Computed values

When CaCdSn2 [P4/mmm] is calculated with PBE (remark: doubtful), the mean Fermi speed is 7.028 10⁵ m/s.

When VMn [Pm-3m] ([001], [110] shear strain component = +5.4%) is calculated with PBE, the mean Fermi speed is 4.865 10⁵ m/s, the total energy per atom referenced to zero strain is 10.50 meV per atom and the shearing stress (τ) is 5.092 GPa.

When ZrN [Fm-3m] (on the lattice of NbN) is calculated with SCAN (remark: doubtful), the mean Fermi speed is 11.40 10⁵ m/s.

We ran r2SCAN on NbN [Fm-3m] (at 2.5 GPa) and found that its mean Fermi speed is 8.641 10⁵ m/s.